1. rhombohedral Ti2Nb2C3N (11-20) surface (R-3m, no. 166), 6.2 Å thick film: r²SCAN average nearest-neighbor distance 2.056 Å, extent of the slab's atomic coordinates along the surface normal 4.758 Å, shortest interatomic contact 1.978 Å
2. HfVGe (P4/nmm), (100) surface, 3.7 Å film: r²SCAN average nearest-neighbor distance 2.561 Å, extent of the slab's atomic coordinates along the surface normal 2.150 Å, shortest interatomic contact 2.465 Å
3. monoclinic vanadium aluminum germanide V8AlGe2 (0 0 1) surface (C2/m, no. 12), 11.2 Å thick film: r²SCAN (remark: doubtful: the cells may be in different spin or electronic states, so their differences needn't come from the stated change) average nearest-neighbor distance 2.497 Å, extent of the slab's atomic coordinates along the surface normal 10.72 Å, shortest interatomic contact 2.457 Å
4. orthorhombic KCN (0 0 1) surface (Pmmn, no. 59), 5.3 Å thick film: HSE average nearest-neighbor distance 1.686 Å, extent of the slab's atomic coordinates along the surface normal 3.328 Å, shortest interatomic contact 1.169 Å
5. orthorhombic intermetallic MoRu6Al5 (0 0 1) surface (Immm, no. 71), 12.7 Å thick film: r²SCAN average nearest-neighbor distance 2.566 Å, extent of the slab's atomic coordinates along the surface normal 10.62 Å, shortest interatomic contact 2.524 Å
6. hexagonal calcium arsenide CaAs (10-10) surface (P-62m, no. 189), 11.3 Å thick film: r²SCAN average nearest-neighbor distance 2.797 Å, extent of the slab's atomic coordinates along the surface normal 9.062 Å, shortest interatomic contact 2.484 Å
7. Sr2CaAu (Pnma), (001) surface, 10.7 Å film: r²SCAN average nearest-neighbor distance 3.070 Å, extent of the slab's atomic coordinates along the surface normal 9.647 Å, shortest interatomic contact 2.819 Å
8. Ti5RuFe4 (P4/mmm), (110) surface, 8.3 Å film: GGA-PBEsol average nearest-neighbor distance 2.452 Å, extent of the slab's atomic coordinates along the surface normal 6.357 Å, shortest interatomic contact 2.346 Å
9. CsAsF4 (C2), (100) surface, 19.0 Å film: HSE average nearest-neighbor distance 2.023 Å, extent of the slab's atomic coordinates along the surface normal 17.75 Å, shortest interatomic contact 1.747 Å
10. hexagonal intermetallic Au3Zn (11-20) surface (P-6m2, no. 187), 8.7 Å thick film: r²SCAN average nearest-neighbor distance 2.632 Å, extent of the slab's atomic coordinates along the surface normal 7.285 Å, shortest interatomic contact 2.566 Å
11. cubic platinum gallium germanide PtGaGe (1 1 0) surface (F-43m, no. 216), 4.2 Å thick film: r²SCAN average nearest-neighbor distance 2.508 Å, extent of the slab's atomic coordinates along the surface normal 2.066 Å, shortest interatomic contact 2.508 Å
12. TiTaMnIr, (110) film, about 9 Å thick, with Co for the outermost Ir: GGA-PBEsol average nearest-neighbor distance 2.500 Å, vertical distance between the top and bottom atoms 6.530 Å, nearest-neighbor distance between a substituted site and the rest of the film 2.391 Å
13. tetragonal intermetallic Rh2Pt3 (0 0 1) surface (I4/mmm, no. 139), 9.7 Å thick film: r²SCAN average nearest-neighbor distance 2.698 Å, extent of the slab's atomic coordinates along the surface normal 7.568 Å, shortest interatomic contact 2.688 Å
14. TaCu5 (P4/mmm), (101) surface, 5.2 Å film: r²SCAN average nearest-neighbor distance 2.492 Å, extent of the slab's atomic coordinates along the surface normal 4.421 Å, shortest interatomic contact 2.441 Å
15. tetragonal sodium actinium lead sulfide NaAcPb2S4 (1 0 0) surface (I4/mmm, no. 139), 8.9 Å thick film: HSE average nearest-neighbor distance 2.906 Å, extent of the slab's atomic coordinates along the surface normal 5.933 Å, shortest interatomic contact 2.867 Å
16. potassium zinc phosphide KZnP, (11-20) slab, thickness ≈ 10 Å, indices referred to the ordered cell, Rb substituted for the outermost K: GGA-PBEsol average nearest-neighbor distance 2.571 Å, vertical distance between the top and bottom atoms 9.094 Å, nearest-neighbor distance between a substituted site and the rest of the film 3.314 Å